First-principles data

| formula | case | functional | remark | energy of the transition state less that on the clean surface, both relative to the gas [eV] |
|---|---|---|---|---|
| reaction Rh(acac)(cod)* → Rh(acac)* + cod* on Rh(111) precovered with 15.9 Zn per nm² | 1.57 nm² cell, acac: acetylacetonate, cod: 1,5-cyclooctadiene | rev-vdW-DF2 | this method missed its lab check on clean surfaces' barriers; the clean surface's value is doubtful; only an estimate, as no saddle converged; it binds differently on the clean surface | 1.79 |
| the reaction CoCp(CO)2* → CoCp(CO)* + CO* on Si-terminated CoSi2(111) precovered with 3.4 (Cp) per nm² | 1.49 nm² cell | optB88-vdW//rev-vdW-DF2 | the same calculation in rev-vdW-DF2 missed its lab check on clean surfaces' barriers; the barrier may be far too high, as the path may not begin at the reactant's lowest pose; the layer rearranges into a higher form than its reference, and a lower one may exist; the search may have missed a lower arrangement of the layer; it binds differently on the clean surface | 1.05 |
| the reaction CH3CH2I* → CH3CHI* + H* on Mo(110) precovered with 10.7 O per nm² | 1.12 nm² cell | optB88-vdW//rev-vdW-DF2 | the same calculation in rev-vdW-DF2 missed its lab check on clean surfaces' barriers; the layer has a lower arrangement that the search missed; the layer rearranges into a higher form than its reference, and a lower one may exist; the clean surface's value is doubtful; further bonds break past the saddle | 0.99 |
| reaction chd* → cyclo[CH2CHCHCHCHCH]* + H* on Ru(0001) precovered with 1.9 (Cp) per nm² | 1.59 nm² cell, chd: 1,3-cyclohexadiene | rev-vdW-DF2 | this method missed its lab check on clean surfaces' barriers; the clean surface's cell may differ in width | 0.51 |
| bond cleavage in CH$_3$OH* yielding CH$_2$OH* and H* on the (211) facet of Ir after preadsorption of 1.6 C5H4Et per nm² | supercell area of 1.82 nm² | r2SCAN+rVV10//rev-vdW-DF2 | the same calculation in rev-vdW-DF2 missed its lab check on clean surfaces' barriers; the barrier may be too high, as the path starts above the reactants' lowest state; the clean surface's cell may differ in width | 0.24 |
| bond scission in SiH$_3$CH$_3$* to give CH$_3$* and SiH$_3$* on Si-terminated TaSi$_2$(10$\bar{1}$2) with a pre-existing Br adlayer of 7.9 atoms per nm² | supercell area of 1.53 nm² | RPBE//rev-vdW-DF2 | the layer has a lower arrangement that the search missed; the surface itself rearranges; the layer rearranges into a higher form than its reference, and a lower one may exist; may include a further rebuilding of the surface; the clean surface's value is doubtful | 3.94 |